Calculated properties

When BaSb2 (barium antimonide) (Cmmm, no. 65) is calculated with DFT-LDA (remark: doubtful: it includes the strain energy of another functional's geometry), the ΔE relative to P21/m is 91.73 meV atom⁻¹. We ran DFT-LDA on ZnGeN2 (R-3m, no. 166) (remark: doubtful: it includes the strain energy of another functional's geometry) and found that its formation energy from the elements is -0.1 eV atom⁻¹. When ordered InSe0.5S0.5 (P-6m2, no. 187) is calculated with PBE+D3(BJ), the minimum optical phonon frequency ω_min at the Γ point (imaginary modes negative) is 19.47 cm⁻¹. When Zr2SnSiO8 (Pmmm) is calculated with SevenNet-0 (machine-learned potential), the Voigt–Reuss–Hill shear modulus is 86.40 GPa, the aggregate Young's modulus Y (VRH) is 227.9 GPa, the Poisson's ratio (Hill) is 0.319, the isotropic aggregate VP is 7.792 km/s, the vt (polycrystal) is 4.019 km/s and the Debye temperature derived from elastic moduli is 588.0 K.